PBEsol on r2SCAN geometries gives the recoil ejection of O from the surface of bare amorphous HfO2 (kick along the outward normal to the O atom, which has 4 O-Hf bonds to the surface and lies 2.20 Å below the highest atom, 1.19 nm² cell at 0 K) (remark: not checked against measurements; a learned potential made the glass) a rigid dissociation energy for loss of neutral O (no atoms relaxed) of 9.69 eV.
HSE06 on r2SCAN geometries gives the recoil ejection of Si from the surface of bare Si(111), with adatoms and rest atoms (2×2) (kick along the outward normal to the Si atom, which has 4 Si-Si bonds to the surface and is outermost, 1.54 nm² cell at 0 K) (remark: the same calculation in r2SCAN missed its lab check on differences between elements' cohesive energies) a rigid dissociation energy for loss of neutral Si (no atoms relaxed) of 6.10 eV.
RPBE on r2SCAN geometries gives the recoil ejection of Mg from the surface of fluorinated MgO(111), with 13.1 bridging F per nm² (outward kick perpendicular to the surface on the Mg atom (3 Mg-O plus 3 Mg-F surface bonds, 0.96 Å below the top atom), 0.91 nm² supercell at 0 K) (remark: not checked against measurements) a rigid dissociation energy for loss of neutral Mg (no atoms relaxed) of 10.70 eV.
RPBE on r2SCAN geometries gives the recoil ejection of NH from the surface of (101̄0) surface of GaN with one OH bonded to each surface Ga and one H bonded to each surface N (whole NH group kicked along the outward surface normal, 3 N–Ga bonds to the surface, group's N atom 2.22 Å below the topmost atom, 0.99 nm² cell, 0 K) (remark: not checked against measurements) an energy to remove a neutral NH fragment to infinity without any relaxation of 5.74 eV.
r2SCAN predicts that the recoil ejection of H from the surface of HF-dosed α-cristobalite SiO₂(101) (4.9 nm⁻² HF on a surface with 4.9 nm⁻² F) (kick along the outward normal to the H atom and not to its ligands, which has 1 H-F bond to the surface or its ligands and lies 1.16 Å below the highest atom, 1.63 nm² cell at 0 K) (remark: not checked against measurements) has a rigid dissociation energy for loss of neutral H (no atoms relaxed) of 6.39 eV.
r2SCAN+rVV10 on r2SCAN geometries gives the recoil ejection of AlF from the surface of fluorinated α-Al2O3(0001), with 15.3 bridging F per nm², then modified (O replaced by 2 F: 4.4 per nm²) (outward normal recoil on the AlF moiety as a whole, bridging ligands shared with neighbours included, surface coordination 5 Al-F/1 F-Al, Al 1.17 Å down from the highest atom, 1.37 nm² surface cell, 0 K) (remark: not checked against measurements) an energy to remove a neutral AlF fragment to infinity without any relaxation of 15.49 eV.
RPBE on r2SCAN geometries predicts that the recoil ejection of Ga(OH) from the surface of (110) surface of GaAs with one OH bonded to each surface Ga and one H bonded to each surface As (whole Ga(OH) group kicked along the outward surface normal, 3 Ga–As bonds to the surface, group's Ga atom 1.94 Å below the topmost atom, 1.35 nm² cell, 0 K) (remark: not checked against measurements) has an energy to remove a neutral Ga(OH) fragment to infinity without any relaxation of 3.21 eV.
PBEsol on r2SCAN geometries gives the recoil ejection of Cl from the surface of Si0.5Ge0.5(100)-(2×1), with one H on each dimer atom, then modified (H replaced by Cl: 1.6 per nm²) (kick along the outward normal to the Cl atom, which has 1 Cl-Si bond to the surface and is outermost, 1.22 nm² cell at 0 K) (remark: not checked against measurements) a rigid dissociation energy for loss of neutral Cl (no atoms relaxed) of 4.43 eV.
r2SCAN gives the recoil ejection of Cl from the surface of initially bare cubic TaN(100), then modified (added Cl: 10.4 per nm²) (kick along the outward normal to the Cl atom, which has 1 Cl-Ta bond to the surface and is outermost, 0.77 nm² cell at 0 K) (remark: not checked against measurements; r2SCAN probably overstates the slab's magnetism) a rigid dissociation energy for loss of neutral Cl (no atoms relaxed) of 4.75 eV.
r2SCAN+rVV10 on r2SCAN geometries predicts that the recoil ejection of TiCl from the surface of initially bare TiN(100), then modified (N replaced by 3 Cl: 1.4 per nm²) (kick along the outward normal to the group TiCl as a whole with ligands that it shared with its neighbours, which has 4 Ti-N and 3 Cl-Ti bonds to the surface and whose Ti lies 2.53 Å below the highest atom, 0.71 nm² cell at 0 K) (remark: not checked against measurements) has an energy to remove a neutral TiCl fragment to infinity without any relaxation of 9.78 eV.
r2SCAN+rVV10 on r2SCAN geometries gives the recoil ejection of Cu from the surface of clean Cu(110) + 16.7 Cl/nm² (Cu pushed directly away from the surface along its normal, 2 Cu-Cu and 4 Cu-Cl bonds holding it, 1.65 Å beneath the uppermost atom, 0.72 nm² cell at 0 K) (remark: the same calculation in r2SCAN missed its lab check on differences between elements' cohesive energies) a rigid dissociation energy for loss of neutral Cu (no atoms relaxed) of 4.58 eV.
r2SCAN gives the recoil ejection of Mo from the surface of monolayer of MoS2, then modified (S replaced by F: 2.9 per nm²) (kick along the outward normal to the Mo atom, which has 3 Mo-S and 3 Mo-F bonds to the surface and lies 1.51 Å below the highest atom, 1.40 nm² cell at 0 K) (remark: not checked against measurements) a rigid dissociation energy for loss of neutral Mo (no atoms relaxed) of 9.16 eV.
PBEsol on r2SCAN geometries gives the recoil ejection of Br from the surface of clean Al(111) + 4.8 Br/nm² (0.83 nm² slab at 0 K, outermost Br launched along the outward normal, 1 bond to substrate Al) (remark: the same calculation in r2SCAN missed its lab check on differences between elements' cohesive energies) a rigid dissociation energy for loss of neutral Br (no atoms relaxed) of 4.01 eV.
r2SCAN predicts that the recoil ejection of GeF from the surface of initially clean Ge(100)-p(2×2) (asymmetric dimers) with 1.6 F/nm² added (whole GeF group kicked along the outward surface normal, 3 Ge–Ge bonds to the surface, group's Ge atom 1.68 Å below the topmost atom, 1.28 nm² cell, 0 K) (remark: this method missed its lab check on differences between elements' cohesive energies) has an energy to remove a neutral GeF fragment to infinity without any relaxation of 4.57 eV.
HSE06 on r2SCAN geometries gives the recoil ejection of F from the surface of fluorinated cubic bixbyite In₂O₃(111) with 3.4 bridging F/nm² (topmost F, bonded to 2 In atoms of the slab, initial velocity along the outward normal, 1.78 nm² supercell, T = 0 K) (remark: not checked against measurements) a rigid dissociation energy for loss of neutral F (no atoms relaxed) of 5.11 eV.